First-principles data

TiPbLi2O4 (space group I-4m2) (pressure: 4 GPa) was studied in LDA+U (remark: doubtful), where its electron effective mass equals 0.88 m0.
Within PW91, a sheet of AgGaSSe is found to have a density of states N(E) averaged over approximately EF ± 0.2 eV of 0.688 states/eV per atom.
PtSeTe (space group P3m1) was studied in DFT (PBE), where its density of states N(E) averaged over approximately EF ± 0.2 eV equals 0.335 states/eV per atom and its average Fermi velocity equals 5.212 10⁵ m/s.
B1 scandium nitride (-1.2% strain applied along the [110] axis) was studied in DFT (PBEsol), where its density of states N(E) averaged over approximately EF ± 0.2 eV equals 0.030 states/eV per atom, its strain-induced change in total energy equals 2.045 meV/atom and its σ (uniaxial, tension positive) equals -4.927 GPa.
Within DFT (PBEsol), HfVO4 (space group R-3m) is found to have a lattice parameter a of 3.468 Å, a unit-cell parameter c of 16.65 Å, a D_calc of 8.429 g/cc and an average nearest-neighbor distance of 2.060 Å.
Pb3Si3C4Ge2 (space group P3m1) was studied in rev-vdW-DF2, where its E_f equals 0.71 eV per atom.
TiZrBa2O6 (space group Amm2) was studied in B3LYP, where its calculated minimum direct band gap equals 4.964 eV.
NbVO4 (space group Cmmm) was studied in PBEsol+U (remark: doubtful: the cell isn't fully relaxed), where its density of states N(E) averaged over approximately EF ± 0.2 eV equals 0.386 states/eV per atom, its spin polarization around the Fermi energy equals 97.35 % and its maximum atom-resolved spin moment equals 1.870 μB.
Within r2SCAN meta-GGA, silica (space group C2) (remark: doubtful) is found to have a harmonic mean of the directional hole effective masses of 4.629 m0.
SnTaSe4 (space group P-3m1) was studied in PBE+D3(BJ) (remark: without LO-TO splitting), where its top zone-centre optical mode equals 269 1/cm.
Cd6SeSTe4 (space group P3) was studied in DFT (PBE) (remark: doubtful: it includes the strain energy of another functional's geometry), where its E_f equals -0.50 eV per atom.
V2CdP4O14 (space group P-1) was studied in PBE+U, where its net magnetization equals 0.19 μ_B/atom.